At the r2SCAN level, LaBi2O4I (space group P4/mmm) shows a net magnetization of 0.00 μB per atom. According to r2SCAN, AgLi3Pd2 (space group #164) has a net magnetization of 0.00 μB per atom. At the r2SCAN level, Re4Os2PdC (space group P-6m2) shows a net magnetization of 0.00 μB per atom. At the r2SCAN level, olivine-type Mg2S4Si (space group #62) shows a net magnetization of 0.00 μB per atom. According to PBEsol, KNb3O7 (space group #119) has a net magnetization of 0.00 μB per atom. At the r2SCAN level, Ba2YTaO6 (space group Fm-3m) shows a net magnetization of 0.00 μB per atom. According to r²SCAN+rVV10, niobium oxytrifluoride (NbOF3) (space group #63) has a net magnetization of 0.00 μB per atom. According to r2SCAN, K2SiOTe2 (space group P21) has a net magnetization of 0.00 μB per atom. At the optB86b-vdW level, AgLi (space group #141) shows a net magnetization of 0.00 μB per atom. At the r²SCAN+rVV10 level, RbCl3 (space group P4/mmm) shows a net magnetization of 0.00 μB per atom. At the r²SCAN+rVV10 level, Cl2ISi6 (space group #12) shows a net magnetization of 0.00 μB per atom. At the r²SCAN+rVV10 level, BaHg2 (space group #74) shows a net magnetization of 0.00 μB per atom. At the r2SCAN level, C6GaSiSr2 (space group #187) shows a net magnetization of 0.00 μB per atom. At the r²SCAN+rVV10 level, ILa2Se (space group #166) shows a net magnetization of 0.00 μB per atom. At the r2SCAN level, Ga3HHf5 (space group #193) shows a net magnetization of 0.00 μB per atom. At the HSE06 level, hexagonal lanthanum hydroxide shows a net magnetization of 0.00 μB per atom. According to PBEsol, NPdSr (space group #131) has a net magnetization of 0.00 μB per atom. At the r2SCAN level, SrCaAs2 (space group P63/mmc) shows a net magnetization of 0.00 μB per atom. According to r2SCAN, H7N2Sc6 (space group #162) has a net magnetization of 0.00 μB per atom. At the r2SCAN level, MgZnWN3 (space group Cc) (remark: the magnetic order is undecided) shows a net magnetization of 0.07 μB per atom. According to r2SCAN, F3FrMg (space group #221) has a net magnetization of 0.00 μB per atom. According to HSE06, BaLa2MgO5 (space group #71) has a net magnetization of 0.00 μB per atom. According to rev-vdW-DF2, Mg2Al2Se5 (space group P-3m1) has a net magnetization of 0.00 μB per atom. At the r²SCAN+rVV10 level, Be4CPt (space group #123) shows a net magnetization of 0.00 μB per atom.